Calculated properties

Al5InY6 (Immm) by r²SCAN → imaginary part of the interband dielectric function at 0.5 eV 4.1, imaginary part of the interband dielectric function at 0.75 eV 9.9, imaginary part of the interband dielectric function at 1 eV 15, imaginary part of the interband dielectric function at 1.25 eV 34, imaginary part of the interband dielectric function at 1.5 eV 42, imaginary part of the interband dielectric function at 2 eV 30
GaNb2Rh (Pmmm) by r²SCAN → imaginary part of the interband dielectric function at 0.5 eV 56, imaginary part of the interband dielectric function at 0.75 eV 44, imaginary part of the interband dielectric function at 1 eV 33, imaginary part of the interband dielectric function at 1.25 eV 29, imaginary part of the interband dielectric function at 1.5 eV 27, imaginary part of the interband dielectric function at 2 eV 26
Ca2Zn5Si (Cmcm) by r²SCAN → imaginary part of the interband dielectric function at 3 eV 9.6, imaginary part of the interband dielectric function at 5 eV 5.4
SSeSi2Zr2 (P4mm) by r²SCAN → imaginary part of the interband dielectric function at 3 eV 13, imaginary part of the interband dielectric function at 5 eV 14
Hf3ORh (Cmcm) by r²SCAN → imaginary part of the interband dielectric function at 0.5 eV 48, imaginary part of the interband dielectric function at 0.75 eV 39, imaginary part of the interband dielectric function at 1 eV 36, imaginary part of the interband dielectric function at 1.25 eV 25, imaginary part of the interband dielectric function at 1.5 eV 25, imaginary part of the interband dielectric function at 2 eV 17
AuBaPZn2 (I4mm) by r²SCAN → imaginary part of the interband dielectric function at 3 eV 15, imaginary part of the interband dielectric function at 5 eV 6.4
B2ZnZr2 (Cmmm) by r²SCAN → imaginary part of the interband dielectric function at 0.5 eV 22, imaginary part of the interband dielectric function at 0.75 eV 20, imaginary part of the interband dielectric function at 1 eV 20, imaginary part of the interband dielectric function at 1.25 eV 21, imaginary part of the interband dielectric function at 1.5 eV 19, imaginary part of the interband dielectric function at 2 eV 18
Ba2S6Y3 (C2/m) by r2SCAN+rVV10 → imaginary part of the interband dielectric function at 3 eV 0.20, imaginary part of the interband dielectric function at 5 eV 3.6
CoHPSr (P4/nmm) by r²SCAN → imaginary part of the interband dielectric function at 0.5 eV 6.7, imaginary part of the interband dielectric function at 0.75 eV 2.7, imaginary part of the interband dielectric function at 1 eV 3.7, imaginary part of the interband dielectric function at 1.25 eV 9.5, imaginary part of the interband dielectric function at 1.5 eV 9.2, imaginary part of the interband dielectric function at 2 eV 8.1
Sc4C2TeS (P-6m2) by r²SCAN → imaginary part of the interband dielectric function at 3 eV 7.6, imaginary part of the interband dielectric function at 5 eV 8.4
Ag3Pd (Pm-3m) by r²SCAN → imaginary part of the interband dielectric function at 0.5 eV 1.3, imaginary part of the interband dielectric function at 0.75 eV 2.3, imaginary part of the interband dielectric function at 1 eV 13, imaginary part of the interband dielectric function at 1.25 eV 10, imaginary part of the interband dielectric function at 1.5 eV 12, imaginary part of the interband dielectric function at 2 eV 10
MgPdTe (Pnma) by r²SCAN → imaginary part of the interband dielectric function at 3 eV 13, imaginary part of the interband dielectric function at 5 eV 9.4
Ca2AuBi (P4/mmm) by r2SCAN+rVV10 → imaginary part of the interband dielectric function at 0.5 eV 9.8, imaginary part of the interband dielectric function at 0.75 eV 15, imaginary part of the interband dielectric function at 1 eV 11, imaginary part of the interband dielectric function at 1.25 eV 19, imaginary part of the interband dielectric function at 1.5 eV 34, imaginary part of the interband dielectric function at 2 eV 15
N4Sc3Zr (Cmmm) by r²SCAN → imaginary part of the interband dielectric function at 3 eV 4.0, imaginary part of the interband dielectric function at 5 eV 5.7
Pd2Sn9Sr3 (Immm) by r²SCAN → imaginary part of the interband dielectric function at 0.5 eV 99, imaginary part of the interband dielectric function at 0.75 eV 58, imaginary part of the interband dielectric function at 1 eV 32, imaginary part of the interband dielectric function at 1.25 eV 31, imaginary part of the interband dielectric function at 1.5 eV 30, imaginary part of the interband dielectric function at 2 eV 20
TaNb4Pt (P21/m) by r²SCAN → imaginary part of the interband dielectric function at 3 eV 18, imaginary part of the interband dielectric function at 5 eV 14
CInScTi2 (P4/mmm) by r²SCAN → imaginary part of the interband dielectric function at 3 eV 15, imaginary part of the interband dielectric function at 5 eV 10
Ag8Al2Ga (C2/m) by r²SCAN → imaginary part of the interband dielectric function at 0.5 eV 98, imaginary part of the interband dielectric function at 0.75 eV 49, imaginary part of the interband dielectric function at 1 eV 26, imaginary part of the interband dielectric function at 1.25 eV 17, imaginary part of the interband dielectric function at 1.5 eV 13, imaginary part of the interband dielectric function at 2 eV 11
Al3Mn2V (P4mm) by r²SCAN → imaginary part of the interband dielectric function at 0.5 eV 36, imaginary part of the interband dielectric function at 0.75 eV 40, imaginary part of the interband dielectric function at 1 eV 34, imaginary part of the interband dielectric function at 1.25 eV 27, imaginary part of the interband dielectric function at 1.5 eV 25, imaginary part of the interband dielectric function at 2 eV 19
TaSb (P4/nmm) by r2SCAN+rVV10 → imaginary part of the interband dielectric function at 0.5 eV 54, imaginary part of the interband dielectric function at 0.75 eV 53, imaginary part of the interband dielectric function at 1 eV 40, imaginary part of the interband dielectric function at 1.25 eV 32, imaginary part of the interband dielectric function at 1.5 eV 26, imaginary part of the interband dielectric function at 2 eV 24
Al2TiZr (P4/mmm) by r²SCAN → imaginary part of the interband dielectric function at 3 eV 15, imaginary part of the interband dielectric function at 5 eV 10
YAuIn2 (P4/mmm) by r²SCAN → imaginary part of the interband dielectric function at 3 eV 9.1, imaginary part of the interband dielectric function at 5 eV 7.0
Au6La2Sr (P6/mmm) by r²SCAN → imaginary part of the interband dielectric function at 3 eV 4.8, imaginary part of the interband dielectric function at 5 eV 6.1
As2BaSr (Cm) by r2SCAN+rVV10 → imaginary part of the interband dielectric function at 3 eV 7.1, imaginary part of the interband dielectric function at 5 eV 8.2
HfRh4ScSi2 (Amm2) by r²SCAN → imaginary part of the interband dielectric function at 3 eV 14, imaginary part of the interband dielectric function at 5 eV 12
Al9Ba2Sr3 (R-3m) by r²SCAN → imaginary part of the interband dielectric function at 3 eV 15, imaginary part of the interband dielectric function at 5 eV 4.2
Mo2Ni6Cu (P42/mnm) by r²SCAN → imaginary part of the interband dielectric function at 0.5 eV 66, imaginary part of the interband dielectric function at 0.75 eV 53, imaginary part of the interband dielectric function at 1 eV 53, imaginary part of the interband dielectric function at 1.25 eV 48, imaginary part of the interband dielectric function at 1.5 eV 41, imaginary part of the interband dielectric function at 2 eV 43
AsBNi3 (C2/m) by r²SCAN → imaginary part of the interband dielectric function at 3 eV 12, imaginary part of the interband dielectric function at 5 eV 9.2
Cu2SbSe3 (C2/m) by r2SCAN+rVV10 → imaginary part of the interband dielectric function at 0.5 eV 31, imaginary part of the interband dielectric function at 0.75 eV 13, imaginary part of the interband dielectric function at 1 eV 5.5, imaginary part of the interband dielectric function at 1.25 eV 3.4, imaginary part of the interband dielectric function at 1.5 eV 2.3, imaginary part of the interband dielectric function at 2 eV 6.9
YTa2Ga4 (I4/mmm) by r²SCAN → imaginary part of the interband dielectric function at 3 eV 20, imaginary part of the interband dielectric function at 5 eV 11
Cu4Ti2Zn3 (P-3m1) by r²SCAN → imaginary part of the interband dielectric function at 0.5 eV 54, imaginary part of the interband dielectric function at 0.75 eV 39, imaginary part of the interband dielectric function at 1 eV 40, imaginary part of the interband dielectric function at 1.25 eV 30, imaginary part of the interband dielectric function at 1.5 eV 21, imaginary part of the interband dielectric function at 2 eV 14
RuSc5Zn4 (P4/mmm) by r²SCAN → imaginary part of the interband dielectric function at 0.5 eV 14, imaginary part of the interband dielectric function at 0.75 eV 6.2, imaginary part of the interband dielectric function at 1 eV 9.0, imaginary part of the interband dielectric function at 1.25 eV 15, imaginary part of the interband dielectric function at 1.5 eV 19, imaginary part of the interband dielectric function at 2 eV 15